Simulation summary

Within r2SCAN meta-GGA, Al3C5Hf3 [P63/mmc, hexagonal] (+1% biaxial strain in the (0001) plane) is found to have a lattice constant a of 3.352 Å, a c-axis lattice parameter of 27.26 Å, a density of 8.470 g/cm³, a mean NN distance of 2.136 Å, a shortest C–neighbor distance in the first coordination shell of 1.935 Å and a largest C–ligand distance in the first coordination shell of 2.363 Å. SnSiGe2 [P3m1] was studied in DFT-LDA, where its lattice constant a equals 4.064 Å, its c-axis lattice parameter equals 6.750 Å, its density equals 5.022 g/cm³, its mean NN distance equals 2.473 Å, its shortest Si–neighbor distance in the first coordination shell equals 2.456 Å and its largest Si–ligand distance in the first coordination shell equals 2.581 Å.